Simulation summary

We ran RPBE on Al in hcp Ru at the symmetric tilt grain boundary with boundary plane (10-13) and rotation axis [1-210] (area per solute atom of 0.67 nm²) (remark: the same calculation in r2SCAN missed its lab check) and found that its E_seg at the most favorable segregation site, relative to a substitutional site in bulk Ru (negative if bound) is -0.49 eV.